PBE0-D3(BJ)//ωB97X-D3(BJ) gives the gas-phase dissociation Zn(OSiMe3)2 → Zn(OSiMe3) + OSiMe3 (remark: not checked against measurements) a bond dissociation energy at 0 K of 4.26 eV.
rev-vdW-DF2 predicts that SiF2I2 adsorbed on Co/Si-terminated CoSi(100) has a shortest bond from adsorbate I to surface Co of 2.59 Å, a longest F-Si bond length within the adsorbate of 1.60 Å and a Si-I bond length within the adsorbate of 2.50 Å.
r2SCAN meta-GGA predicts that bcc W(100) with one adsorbed F atom per cell (161 Å² surface cell) (remark: not checked against measurements; the bare face reconstructs in this cell) has a fraction of reflected electrons that keep their in-plane wavevector of 0.77 and a fraction of electrons reflected into another band of 0.32.
RPBE predicts that the Σ3 (110)/(114)[1-10] asymmetric tilt grain boundary in CsCl-type RhAl (remark: not checked against measurements) has a grain boundary energy of 1.230 J/m².
r2SCAN meta-GGA gives a tin–vacancy defect pair (Sn_Hf–V_O) in monoclinic HfO₂ in P2₁/c, #14 (lowest formation energy configuration for each q) (remark: the supercell may bias an open shell's anisotropy; not checked against measurements) a lowest principal value of the elastic dipole (positive if it expands the crystal) (charge -1, Fermi level at the valence band top) of 4.4 eV, a middle principal value of the elastic dipole (positive if it expands the crystal) (charge -1, Fermi level at the valence band top) of 6.1 eV and a highest principal value of the elastic dipole (positive if it expands the crystal) (charge -1, Fermi level at the valence band top) of 10.6 eV.
r2SCAN meta-GGA gives hafnium at the aluminum position in AlAs a unpaired electrons (charge +1) of 0.0 and a unpaired electrons (charge 0) of 1.
DFT-LDA gives w-AlN:B with B at 6.25% of cation sites (zero external stress, random alloy modelled by one Al₄₅B₃N₄₈ SQS, no domain walls) (remark: the same calculation in r2SCAN+rVV10 missed its lab check) a piezoelectric constant d33 of 5.5 pm/V, a piezoelectric constant d31 of -2.3 pm/V, a piezoelectric constant d15 of -2.7 pm/V and a piezoelectric constant d33,f of a clamped film (along c) of 4.15 pm/V.
GGA-PBEsol predicts that wurtzite AlN with La on 8.33% of the cation sites ((0001) film at -3% biaxial strain, one quasi-random Al44La4N48 cell) (remark: not checked against measurements) has a lattice constant a of 3.091 Å and a lattice constant c of 5.180 Å.
ωB97M-V//ωB97X-D3(BJ) predicts that gaseous BCl(PH3) (name: chloro(phosphine)boron) (remark: not checked against measurements) has an anion vertical detachment energy (the anion is rearranged) of 0.73 eV.
r2SCAN meta-GGA gives S substitution for Al at the coincidence-lattice interface between RhAl(110) and O-terminated α-quartz SiO₂(0001) (1 solute per 1.25 nm², 10:6 surface unit cell match, twist angle 0°, SiO₂ strain 0.9% and -1.1%) (remark: this method missed its lab check; an idealized interface, with no sites tried inside the SiO2; the partner has distorted; a lower structure may exist; the conductor would break within itself first; the fracture surfaces are metastable; the bare oxygen-rich face may have a lower form) a Rice-Wang change in the work of separation per solute atom (negative if embrittling) (solute on the RhAl fracture surface) of -3.48 eV and a change in the work of separation per area (solute on the RhAl fracture surface) of -0.44 J/m².
ωB97M-V/SMD//B3LYP-D4 gives the second intermediate in the aqueous cleavage of the Ge-O bond of GeCl(OH)2-OGeH3 (a cluster model of GeO2) by water (3 further explicit waters, in pure water, associative path; at this point: adduct) a Ge-O Wiberg bond order (bond to the leaving group) of 0.65, an intrinsic atomic orbital charge on the central Ge of 1.66 e and an intrinsic atomic orbital charge on the leaving O of -0.90 e.
r2SCAN with semicore states predicts that an O atom (bonded to 3 Ga at 1.87 to 1.91 Å) (the higher in coupling of 2 such) in amorphous Ga2O3 (defect-free, quenched sample 4) (remark: such values missed their lab check; a learned potential made the glass) has a quadrupole coupling C_Q of ¹⁷O of 5.94 MHz.